First-principles data

formula & symmetry & functional & net moment [μB/atom] \\
\hline
scandium nitride (Sc$_{3}$N) & R3m, No. 160 & DFT-r2SCAN & 0.0 \\